Computed values

reaction Mo(CH2CHCH2)Cp(CO)2(g) + 18 N2O(g) → Mo(s) + 10 CO2(g) + 5 H2(g) + 18 N2(g) by r²SCAN+rVV10//rev-vdW-DF2 (remark: this method missed its lab check, putting depositions too far uphill) -> electronic reaction energy -43.01 eV, reaction free energy with each gas at 1 bar (200 °C) -53.89 eV, reaction free energy with each gas at 1 bar (300 °C) -55.82 eV, reaction free energy with each gas at 1 bar (400 °C) -57.78 eV
reaction AlH3(N(CH3)3)(g) → AlN(s) + 3 CH4(g) by optB88-vdW//rev-vdW-DF2 (remark: this method missed its lab check, putting depositions too far uphill) -> electronic reaction energy -4.94 eV, reaction free energy with each gas at 1 bar (200 °C) -6.04 eV, reaction free energy with each gas at 1 bar (300 °C) -6.27 eV, reaction free energy with each gas at 1 bar (400 °C) -6.50 eV
reaction RhH(CO)4(g) + 4 O3(g) → Rh(s) + 4 CO2(g) + 1/2 H2(g) + 4 O2(g) by RPBE//rev-vdW-DF2 (remark: this method missed its lab check, putting depositions too far uphill) -> electronic reaction energy -15.96 eV, reaction free energy with each gas at 1 bar (200 °C) -17.71 eV, reaction free energy with each gas at 1 bar (300 °C) -18.10 eV, reaction free energy with each gas at 1 bar (400 °C) -18.47 eV
the reaction 3 Al(N(CH3)2)3(g) + Sc(N(CH3)2)3(g) → Al3Sc(s) + 12 CH3NCH2(g) + 6 H2(g) by optB88-vdW//rev-vdW-DF2 (remark: this method missed its lab check, putting depositions too far uphill) -> electronic reaction energy 16.21 eV, reaction free energy with each gas at 1 bar (200 °C) 4.34 eV, reaction free energy with each gas at 1 bar (300 °C) 2.29 eV, reaction free energy with each gas at 1 bar (400 °C) 0.23 eV
reaction TiBr4(g) + 10/3 SiH3CH3(g) → TiSi2(s) + 4/3 SiBr3CH3(g) + 4 H2(g) + 2 CH4(g) by rev-vdW-DF2 (remark: this method missed its lab check, putting depositions too far uphill) -> electronic reaction energy -1.00 eV, reaction free energy with each gas at 1 bar (200 °C) -2.28 eV, reaction free energy with each gas at 1 bar (300 °C) -2.53 eV, reaction free energy with each gas at 1 bar (400 °C) -2.80 eV
reaction 22/5 Al3Sc(s) + ScCp2Cl(g) → 33/10 Al4C3(s) + 0.03333 Sc2C3(s) + 1/3 ScCl3(s) + 5 ScH2(s) by RPBE//rev-vdW-DF2 (remark: this method missed its lab check, putting depositions too far uphill) -> electronic reaction energy -1.02 eV, reaction free energy with each gas at 1 bar (200 °C) -0.35 eV, reaction free energy with each gas at 1 bar (300 °C) 0.03 eV, reaction free energy with each gas at 1 bar (400 °C) 0.40 eV
the reaction Ti(CH3)Cl3(g) + 13/2 [AlH(CH3)2]2(g) → Al3Ti(s) + 7 Al(CH3)3(g) + 3 Al(CH3)2Cl(g) + 13/2 H2(g) by optB88-vdW//rev-vdW-DF2 (remark: this method missed its lab check, putting depositions too far uphill) -> electronic reaction energy 3.37 eV, reaction free energy with each gas at 1 bar (200 °C) -3.17 eV, reaction free energy with each gas at 1 bar (300 °C) -4.42 eV, reaction free energy with each gas at 1 bar (400 °C) -5.68 eV
reaction Ru(CH2CHCHCH2)(PhEt)(g) + 4 CH3OH(g) → Ru(s) + 3 CH3CH2CHCH2(g) + 4 HCHO(g), PhEt: ethylbenzene by RPBE//rev-vdW-DF2 (remark: this method missed its lab check, putting depositions too far uphill) -> electronic reaction energy 1.19 eV, reaction free energy with each gas at 1 bar (200 °C) -1.01 eV, reaction free energy with each gas at 1 bar (300 °C) -1.38 eV, reaction free energy with each gas at 1 bar (400 °C) -1.76 eV
reaction IrCl(CO)3(g) + 1/2 Zn(C2H5)2(g) → Ir(s) + 1/2 ZnCl2(g) + 1/2 C2H4(g) + 1/2 C2H6(g) + 3 CO(g) by rev-vdW-DF2 (remark: this method missed its lab check, putting depositions too far uphill) -> electronic reaction energy 1.20 eV, reaction free energy with each gas at 1 bar (200 °C) -0.88 eV, reaction free energy with each gas at 1 bar (300 °C) -1.27 eV, reaction free energy with each gas at 1 bar (400 °C) -1.66 eV
the reaction PtF6(g) + 5/2 SiH3N(CH3)2(g) → PtSi(s) + 3/2 SiF4(g) + 5/2 HN(CH3)2(g) + 5/2 H2(g) by rev-vdW-DF2 (remark: this method missed its lab check, putting depositions too far uphill) -> electronic reaction energy -17.13 eV, reaction free energy with each gas at 1 bar (200 °C) -18.55 eV, reaction free energy with each gas at 1 bar (300 °C) -18.86 eV, reaction free energy with each gas at 1 bar (400 °C) -19.17 eV
reaction 5/2 TiAl(s) + TiF4(g) → 7/6 Ti3Al(s) + 4/3 AlF3(s) by optB88-vdW//rev-vdW-DF2 (remark: this method missed its lab check, putting depositions too far uphill) -> electronic reaction energy -2.74 eV, reaction free energy with each gas at 1 bar (200 °C) -1.61 eV, reaction free energy with each gas at 1 bar (300 °C) -1.39 eV, reaction free energy with each gas at 1 bar (400 °C) -1.17 eV
reaction Co(acac)3(g) + 2 Si2Cl6(g) + 3/2 H2(g) → CoSi(s) + 3 SiCl4(g) + 6 C2H4(g) + 3 CO2(g), acac: acetylacetonate by RPBE//rev-vdW-DF2 (remark: this method missed its lab check, putting depositions too far uphill) -> electronic reaction energy 0.13 eV, reaction free energy with each gas at 1 bar (200 °C) -5.78 eV, reaction free energy with each gas at 1 bar (300 °C) -6.94 eV, reaction free energy with each gas at 1 bar (400 °C) -8.06 eV
reaction MoOCl4(g) + 2 Si2Cl6(g) + 5 H2(g) → MoSi2(s) + SiCl4(g) + SiCl3OH(g) + 9 HCl(g) by RPBE//rev-vdW-DF2 (remark: this method missed its lab check, putting depositions too far uphill) -> electronic reaction energy 1.73 eV, reaction free energy with each gas at 1 bar (200 °C) -0.35 eV, reaction free energy with each gas at 1 bar (300 °C) -0.79 eV, reaction free energy with each gas at 1 bar (400 °C) -1.23 eV
reaction NiCp2(g) + 2/3 Si3H8(g) → NiSi2(s) + 2 CpH(g) + 5/3 H2(g) by rev-vdW-DF2 (remark: this method missed its lab check, putting depositions too far uphill) -> electronic reaction energy -2.46 eV, reaction free energy with each gas at 1 bar (200 °C) -3.41 eV, reaction free energy with each gas at 1 bar (300 °C) -3.61 eV, reaction free energy with each gas at 1 bar (400 °C) -3.81 eV
reaction 3/2 Ir(s) + O3(g) → 3/2 IrO2(s) by RPBE//rev-vdW-DF2 (remark: not checked against measurements) -> electronic reaction energy -4.19 eV, reaction free energy with each gas at 1 bar (200 °C) -3.04 eV, reaction free energy with each gas at 1 bar (300 °C) -2.82 eV, reaction free energy with each gas at 1 bar (400 °C) -2.60 eV
reaction 14/3 RhAl(s) + [RhCl(PF3)2]2(g) → 4 AlF3(s) + 28/9 Rh2P(s) + 4/9 RhP2(s) + 1/3 [AlCl3]2(g) by rev-vdW-DF2 (remark: this method missed its lab check, putting depositions too far uphill) -> electronic reaction energy -19.47 eV, reaction free energy with each gas at 1 bar (200 °C) -18.06 eV, reaction free energy with each gas at 1 bar (300 °C) -17.76 eV, reaction free energy with each gas at 1 bar (400 °C) -17.47 eV
reaction 13/15 Al3Ta(s) + TaBr5(g) → 14/15 Ta2Al(s) + 5/3 AlBr3(g) by RPBE//rev-vdW-DF2 (remark: this method missed its lab check, putting depositions too far uphill) -> electronic reaction energy -0.77 eV, reaction free energy with each gas at 1 bar (200 °C) -1.41 eV, reaction free energy with each gas at 1 bar (300 °C) -1.54 eV, reaction free energy with each gas at 1 bar (400 °C) -1.66 eV
reaction 10/3 RuAl(s) + [RuF5]2(g) → 10/3 AlF3(s) + 16/3 Ru(s) by rev-vdW-DF2 (remark: this method missed its lab check, putting depositions too far uphill) -> electronic reaction energy -24.64 eV, reaction free energy with each gas at 1 bar (200 °C) -23.06 eV, reaction free energy with each gas at 1 bar (300 °C) -22.75 eV, reaction free energy with each gas at 1 bar (400 °C) -22.44 eV
reaction 2 TiSi2(s) + TiF4(g) → 3 TiSi(s) + SiF4(g) by RPBE//rev-vdW-DF2 (remark: this method missed its lab check, putting depositions too far uphill) -> electronic reaction energy -0.28 eV, reaction free energy with each gas at 1 bar (200 °C) -0.07 eV, reaction free energy with each gas at 1 bar (300 °C) -0.03 eV, reaction free energy with each gas at 1 bar (400 °C) 0.01 eV
reaction CoCl2(g) + CH3OH(g) → Co(s) + HCHO(g) + 2 HCl(g) by rev-vdW-DF2 (remark: this method missed its lab check, putting depositions too far uphill) -> electronic reaction energy -0.33 eV, reaction free energy with each gas at 1 bar (200 °C) -1.02 eV, reaction free energy with each gas at 1 bar (300 °C) -1.12 eV, reaction free energy with each gas at 1 bar (400 °C) -1.21 eV
the reaction 2 Rh(acac)3(g) + 15/2 Al(CH3)2Cl(g) → Rh2Al5(s) + 5/2 AlCl3(g) + 6 CH3CHCH2(g) + 6 C2H4(g) + 3/2 C2H2(g) + 12 CO(g) + 12 H2(g), acac: acetylacetonate by optB88-vdW//rev-vdW-DF2 (remark: this method missed its lab check, putting depositions too far uphill) -> electronic reaction energy 23.75 eV, reaction free energy with each gas at 1 bar (200 °C) 0.46 eV, reaction free energy with each gas at 1 bar (300 °C) -3.66 eV, reaction free energy with each gas at 1 bar (400 °C) -7.76 eV
the reaction W(C6H6)2(g) + 2 SiH4(g) → WSi2(s) + 6 C2H2(g) + 4 H2(g) by RPBE//rev-vdW-DF2 (remark: this method missed its lab check, putting depositions too far uphill) -> electronic reaction energy 9.39 eV, reaction free energy with each gas at 1 bar (200 °C) 3.62 eV, reaction free energy with each gas at 1 bar (300 °C) 2.54 eV, reaction free energy with each gas at 1 bar (400 °C) 1.46 eV
reaction 4/3 Al(C2H5)3(g) + NiCp(NO)(g) → NiAl(s) + 1/3 AlCp(g) + 2/3 CpH(g) + 4 C2H4(g) + 5/3 H2(g) + NO(g) by rev-vdW-DF2 (remark: this method missed its lab check, putting depositions too far uphill) -> electronic reaction energy 3.49 eV, reaction free energy with each gas at 1 bar (200 °C) -0.47 eV, reaction free energy with each gas at 1 bar (300 °C) -1.17 eV, reaction free energy with each gas at 1 bar (400 °C) -1.87 eV
the reaction IrH(PF3)4(g) + SiCl4(g) + 3/2 H2(g) → IrSi(s) + 4 PF3(g) + 4 HCl(g) by optB88-vdW//rev-vdW-DF2 (remark: this method missed its lab check, putting depositions too far uphill) -> electronic reaction energy 3.84 eV, reaction free energy with each gas at 1 bar (200 °C) 0.15 eV, reaction free energy with each gas at 1 bar (300 °C) -0.56 eV, reaction free energy with each gas at 1 bar (400 °C) -1.26 eV